Calculated properties

Compound	Symmetry	Method	Result
ZnAl2Te3Se	P1, #1	r2SCAN+rVV10	energy separation ΔE to the next valence band 0.01 eV
BaCa2Cu	P4/mmm	DFT-r2SCAN	atomic volume 35.7 A^3/atom
Ti2BrCl3	Pmn21, #31	r2SCAN+U+rVV10	in-plane effective electron mass m*_e,∥ 4.1 mₑ; DOS effective mass m_d* of the conduction band 4.5 mₑ; 300 K effective density of conduction-band states N_C 2.4e+20 cm^-3; gap to the next-higher conduction band in the same spin channel 0.00 eV; opposite-spin CB edge relative to the overall CB minimum 0.01 eV; hole effective mass 9.7 mₑ
BaCu2Ga intermetallic	R-3m, #166	DFT-r2SCAN	D(E_F) 0.45 per eV per atom
C14H12CoN4O5	C2/m, #12	r2SCAN+rVV10	electric field gradient (EFG) V_zz at cobalt nuclei 9.87 ×10²¹ V/m²; η of the EFG at Co 0.95; Co quadrupolar coupling magnitude 100 MHz; highest pure quadrupole resonance frequency of cobalt 19.4 MHz
AgAl2Te3I	Cm, #8	r2SCAN+rVV10	DOS effective mass m_d* of the conduction band 1.2 mₑ; 300 K effective density of conduction-band states N_C 3.3e+19 cm^-3; ΔE to next CB 0.18 eV; hole effective mass 0.68 mₑ; m*_DOS,h 1.5 mₑ; VB effective density of states at room temperature 4.5e+19 cm^-3
Ba2LaMoO6 (barium lanthanum molybdenum oxide)	C2/m, #12	r2SCAN+U shifted to the HSE06 gap	calculated absorption onset energy minus bandgap 1.70 eV; threshold energy for direct absorption of 10 per micrometer 3.13 eV; linear absorption coefficient (direct transitions, 589 nm) 0.61 per μm; theoretical maximum power conversion efficiency of a 0.5 μm thick solar cell from direct absorption 12.2 %
Cs2WBr4F2	I4/mmm, #139	r2SCAN+U+rVV10	distance between the nearest tungsten and fluorine atoms 1.86 angstrom; distance between the nearest tungsten and bromine atoms 2.60 angstrom; distance between the nearest cesium and bromine atoms 3.65 angstrom